Computed values

one-shot HSE06 on r²SCAN+rVV10 orbitals and geometries run on freestanding (001)-oriented ZrO₂ thin film 6 cation layers thick, cut from the ferroelectric orthorhombic Pca2_1 phase, polar axis [001], 1×2 slab with 2 OH⁻ added to the positively poled face and 2 H⁺ to the negatively poled face, 2 Zr replaced by Sc and 1 O removed per 53 Å² cell, Sc in the outermost cation layer of the negatively poled face (remark: the same calculation in r2SCAN+rVV10 missed its lab check; the doped film is only metastable with the dopants in the middle; includes a lasting rearrangement of the host with the dopants in the middle; includes a rearrangement of a face with the dopants in the middle) finished: dopant segregation energy referenced to the mid-film site, negative when segregation is favored = -0.275 eV per Sc